{"compound": "Co4Hf4Si7", "space_group": "I4/mmm", "system": "-2% biaxial strain in the (001) plane", "method": "PBE", "lattice parameter a [Å]": 12.60, "c-axis lattice parameter [Å]": 5.096, "ρ [g/cc]": 9.412, "average distance from each atom to its closest neighbor [Å]": 2.436, "shortest Si nearest-neighbour distance [Å]": 2.322, "maximum distance from Si to its first-shell neighbors [Å]": 2.771, "experiment": "unstrained Co4Hf4Si7 (Co4Zr4Ge7 type, I4/mmm): a = 12.73, c = 5.02 Å"}
{"compound": "SiC2", "space_group": "P-3m1", "system": "-0.5% biaxial strain in the (0001) plane", "method": "PBEsol", "lattice parameter a [Å]": 2.900, "c-axis lattice parameter [Å]": 7.434, "ρ [g/cc]": 3.197, "average distance from each atom to its closest neighbor [Å]": 1.628, "shortest Si nearest-neighbour distance [Å]": 1.826, "maximum distance from Si to its first-shell neighbors [Å]": 1.826}
{"compound": "WMoS3Se", "space_group": "P3m1", "system": "-3% biaxial strain in the (0001) plane", "method": "PBE+D3(BJ)", "lattice parameter a [Å]": 3.085, "c-axis lattice parameter [Å]": 12.40, "ρ [g/cc]": 7.386, "average distance from each atom to its closest neighbor [Å]": 2.407, "shortest W nearest-neighbour distance [Å]": 2.394, "maximum distance from W to its first-shell neighbors [Å]": 2.395}
{"compound": "Sr3VRu2O9", "space_group": "No. 194", "method": "PBE+U", "lattice parameter a [Å]": 5.592, "c-axis lattice parameter [Å]": 13.83}
{"compound": "Sm8CoGa3", "space_group": "No. 186", "method": "PBE", "lattice parameter a [Å]": 10.28, "c-axis lattice parameter [Å]": 7.037}
{"compound": "ordered In0.5Al0.5Bi", "space_group": "No. 160", "method": "PBEsol", "lattice parameter a [Å]": 4.614, "c-axis lattice parameter [Å]": 22.59, "ρ [g/cc]": 6.693, "average distance from each atom to its closest neighbor [Å]": 2.786, "shortest In nearest-neighbour distance [Å]": 2.865, "maximum distance from In to its first-shell neighbors [Å]": 2.899}
{"compound": "zinc-blende CdSe", "space_group": "F-43m", "method": "PBE", "lattice parameter a [Å]": 6.202, "ρ [g/cc]": 5.329, "average distance from each atom to its closest neighbor [Å]": 2.686, "shortest Cd nearest-neighbour distance [Å]": 2.686, "maximum distance from Cd to its first-shell neighbors [Å]": 2.686, "experiment": "a = 6.05 Å (β (cubic)), density = 5.674 g/cm³ (sphalerite)"}
{"compound": "Ni2In2O5", "space_group": "No. 36", "method": "PBE+U", "lattice parameter a [Å]": 3.616, "lattice parameter b [Å]": 5.910, "c-axis lattice parameter [Å]": 22.28}
{"compound": "Lu3Ni7B2", "space_group": "P63/mmc", "method": "PBE", "lattice parameter a [Å]": 4.997, "c-axis lattice parameter [Å]": 14.20, "experiment": "a = 5.015, c = 14.18 Å (298 K)"}
{"compound": "Ti2W2Cu", "space_group": "No. 8", "system": "+1% uniaxial strain along [010]", "method": "PBEsol", "lattice parameter a [Å]": 9.546, "lattice parameter b [Å]": 3.267, "c-axis lattice parameter [Å]": 6.752, "ρ [g/cc]": 11.58, "average distance from each atom to its closest neighbor [Å]": 2.652, "shortest Ti nearest-neighbour distance [Å]": 2.671}
{"compound": "ordered Si0.5Ge2.5N4", "space_group": "No. 6", "method": "PBEsol", "lattice parameter a [Å]": 7.973, "lattice parameter b [Å]": 3.054, "c-axis lattice parameter [Å]": 7.988, "ρ [g/cc]": 4.955, "average distance from each atom to its closest neighbor [Å]": 1.807, "angle β between the conventional lattice vectors a and c [deg]": 119.9}
{"compound": "Ga4AlP5", "space_group": "Cm", "system": "+1% biaxial strain in the (001) plane", "method": "PBE", "lattice parameter a [Å]": 13.04, "lattice parameter b [Å]": 3.933, "c-axis lattice parameter [Å]": 9.530, "ρ [g/cc]": 3.622, "average distance from each atom to its closest neighbor [Å]": 2.388, "shortest Ga nearest-neighbour distance [Å]": 2.387}
{"compound": "MoVTe4", "space_group": "No. 187", "method": "rev-vdW-DF2", "lattice parameter a [Å]": 3.559, "c-axis lattice parameter [Å]": 13.78, "ρ [g/cc]": 7.223, "average distance from each atom to its closest neighbor [Å]": 2.716, "shortest Te nearest-neighbour distance [Å]": 2.698, "maximum distance from Te to its first-shell neighbors [Å]": 2.735}
{"compound": "MgLa2O4", "space_group": "No. 139", "system": "+1.6% uniaxial strain along [110]", "method": "PBE", "lattice parameter a [Å]": 3.951, "c-axis lattice parameter [Å]": 12.52, "ρ [g/cc]": 6.221, "average distance from each atom to its closest neighbor [Å]": 2.145, "shortest La nearest-neighbour distance [Å]": 2.309, "maximum distance from La to its first-shell neighbors [Å]": 2.868}
{"compound": "Ho2SmLa2Co15", "space_group": "P4/mmm", "method": "PBE", "lattice parameter a [Å]": 3.934, "c-axis lattice parameter [Å]": 20.50}
{"compound": "Sb2SiWO8", "space_group": "No. 6", "method": "rev-vdW-DF2", "lattice parameter a [Å]": 5.019, "lattice parameter b [Å]": 6.966, "c-axis lattice parameter [Å]": 5.382, "ρ [g/cc]": 5.181, "average distance from each atom to its closest neighbor [Å]": 1.774, "angle β between the conventional lattice vectors a and c [deg]": 96.41}